formula; functional; remark; result
adsorbed Mn monomer on compressively strained Ru(0001) (3%, biaxial); transition-state theory on r²SCAN+rVV10; "not checked against measurements; only a scale, as the barrier is under 3 kT"; "hop frequency per pathway in the easiest direction at 250 °C 1.5e+11 s⁻¹; hop frequency per pathway in the easiest direction at 400 °C 2.7e+11 s⁻¹"
adsorbed Cu monomer on C-modified Pt(111) (¼ ML C); transition-state theory on r²SCAN+rVV10; "not checked against measurements; a lower route may have been missed; the program warned about an electronic state; the added element's arrangement is assumed"; "hop frequency per pathway in the easiest direction at 25 °C 15000 s⁻¹; hop frequency per pathway in the easiest direction at 100 °C 710000 s⁻¹; hop frequency per pathway in the easiest direction at 250 °C 6e+07 s⁻¹; hop frequency per pathway in the easiest direction at 400 °C 7e+08 s⁻¹"
single Mo adatom on W(110) with Ge in a quarter of its top layer; transition-state theory on r²SCAN+rVV10; "not checked against measurements; the adatom is metastable, as it's lower once it enters or rearranges the surface; the added element's arrangement is assumed; the prefactor is assumed, and may be tenfold off"; "hop frequency per pathway in the easiest direction at 25 °C 0.0068 s⁻¹; hop frequency per pathway in the easiest direction at 100 °C 8.7 s⁻¹; hop frequency per pathway in the easiest direction at 250 °C 32000 s⁻¹; hop frequency per pathway in the easiest direction at 400 °C 3.3e+06 s⁻¹"
a single Co adatom on Mo(110) with Ru in a quarter of its top layer; transition-state theory on RPBE with r²SCAN+rVV10's prefactor; "not checked against measurements; functionals disagree on its spin; the added element's arrangement is assumed"; "hop frequency per pathway in the easiest direction at 25 °C 8500 s⁻¹; hop frequency per pathway in the easiest direction at 100 °C 460000 s⁻¹; hop frequency per pathway in the easiest direction at 250 °C 4.3e+07 s⁻¹; hop frequency per pathway in the easiest direction at 400 °C 5.3e+08 s⁻¹"
Nb/1T-HfS2 monolayer (single adatom); transition-state theory on r²SCAN+rVV10; "this method missed its lab check on barriers; may depend on the cell and k-mesh"; "hop frequency per pathway in the easiest direction at 25 °C 6.8e-10 s⁻¹; hop frequency per pathway in the easiest direction at 100 °C 1.7e-05 s⁻¹; hop frequency per pathway in the easiest direction at 250 °C 1.9 s⁻¹; hop frequency per pathway in the easiest direction at 400 °C 1100 s⁻¹"
one Sn atom adsorbed on the (111) face of TiN terminated by NH in place of every atom of the next N plane; transition-state theory on RPBE with r²SCAN+rVV10's prefactor; "the same calculation in r2SCAN+rVV10 missed its lab check on barriers; an idealized termination"; "hop frequency per pathway in the easiest direction at 25 °C 34000 s⁻¹; hop frequency per pathway in the easiest direction at 100 °C 1.4e+06 s⁻¹; hop frequency per pathway in the easiest direction at 250 °C 1e+08 s⁻¹; hop frequency per pathway in the easiest direction at 400 °C 1.1e+09 s⁻¹"
adsorbed Ti monomer on compressively strained Co(0001) (1.5%, biaxial); transition-state theory on RPBE; "not checked against measurements; only a scale, as the barrier is under 3 kT"; hop frequency per pathway in the easiest direction at 400 °C 1.4e+11 s⁻¹
a single Ni adatom on Ti(0001) under 1.5% of biaxial tension; transition-state theory on PBEsol; "not checked against measurements; the adatom is metastable, as it's lower once it enters or rearranges the surface; the prefactor is assumed, and may be tenfold off"; "hop frequency per pathway in the easiest direction at 25 °C 4.6e+09 s⁻¹; hop frequency per pathway in the easiest direction at 100 °C 2.5e+10 s⁻¹; hop frequency per pathway in the easiest direction at 250 °C 1.8e+11 s⁻¹; hop frequency per pathway in the easiest direction at 400 °C 5.8e+11 s⁻¹"